{"formula": "diffusion of the pair of substitutional Ni and a vacancy on Cu sites along the (211) twin boundary in θ-CuAl2", "xc": "PBEsol", "remark": "not checked against measurements; a path might leave an antisite behind; may depend on the cell's width; a lower path may exist", "[011̄] migration barrier [eV]": 2.02, "in-plane hopping barrier perpendicular to [011̄] [eV]": 2.02, "migration barrier along the easiest direction, referenced to bulk [eV]": 0.51, "migration barrier in the easiest direction minus the bulk's, plus the segregation energy [eV]": 0.03}
{"formula": "migration of the complex of substitutional Cu and a vacancy on Al sites along the Σ3 (111) symmetric tilt grain boundary about [11̄0] in CsCl-structured RhAl", "xc": "RPBE", "remark": "not checked against measurements", "[11̄0] migration barrier [eV]": 1.98, "[112̄] migration barrier [eV]": 1.98, "migration barrier along the easiest direction, referenced to bulk [eV]": -0.26, "migration barrier in the easiest direction minus the bulk's, plus the segregation energy [eV]": -0.90}
{"formula": "diffusion of the N self-interstitial along the (10-11) twin boundary in WC-type TaN", "xc": "r2SCAN", "remark": "not checked against measurements", "[12̄10] migration barrier [eV]": 2.62, "[101̄2̄] migration barrier [eV]": 2.92, "migration barrier along the easiest direction, referenced to bulk [eV]": -0.07, "migration barrier in the easiest direction minus the bulk's, plus the segregation energy [eV]": -3.97}
{"formula": "VN (vanadium nitride)", "sg": "P6̄m2, No. 187", "case": "vacancy-assisted Mn migration, on N's site, paired with a vacancy of N", "xc": "RPBE on r²SCAN geometries", "remark": "not checked against measurements; a lower path may be missing; activation energies built on it missed their lab check", "activation energy for migration within the (001) plane [eV]": 3.03, "upper bound on the barrier to 3D long-range migration, Em [eV]": 3.71, "energy of the highest solute–vacancy exchange transition state above the lowest-energy solute–vacancy pair [eV]": 1.54}
{"formula": "NbN", "sg": "P-6m2", "case": "Zr migration by the vacancy mechanism, on Nb's site, paired with a vacancy of Nb", "xc": "optB86b-vdW on r²SCAN geometries", "remark": "not checked against measurements; activation energies built on it missed their lab check", "activation energy for migration within the (001) plane [eV]": 3.09, "upper bound on the barrier to 3D long-range migration, Em [eV]": 3.24, "energy of the highest solute–vacancy exchange transition state above the lowest-energy solute–vacancy pair [eV]": 2.44}
{"formula": "W", "sg": "Im-3m", "case": "Au migration by the vacancy mechanism, path: the lowest for long-range travel, on W's site, paired with a vacancy of W", "xc": "r2SCAN", "migration energy [eV]": 2.01}
{"formula": "Nb₄N₃", "sg": "I4/mmm, No. 139", "case": "vacancy-assisted Sn migration, on Nb's site, paired with a vacancy of Nb", "xc": "RPBE on r²SCAN geometries", "remark": "not checked against measurements; activation energies built on it missed their lab check", "activation energy for migration within the (001) plane [eV]": 3.48, "upper bound on the barrier to 3D long-range migration, Em [eV]": 3.99, "energy of the highest solute–vacancy exchange transition state above the lowest-energy solute–vacancy pair [eV]": 1.49}